{"formula": "face-centered cubic Co(111) surface", "case": "6.1 Å film", "xc": "DFT (PBE)", "net magnetic moment μ [Bohr magnetons per atom]": 1.7}
{"formula": "CoAl(10-10) surface", "sg": "R-3m", "case": "6.2 Å film", "xc": "DFT (PBEsol)", "net magnetic moment μ [Bohr magnetons per atom]": 0.3}
{"formula": "beta-H2NiO2", "case": "isolated sheet, 1 layer", "xc": "HSE03", "net magnetic moment μ [Bohr magnetons per atom]": 0.4}
{"formula": "Al2Cu", "case": "thin film exposing the (100) face, about 9 Å thick, with Co for the outermost Al", "xc": "DFT (r2SCAN)", "net magnetic moment μ [Bohr magnetons per atom]": 0.3}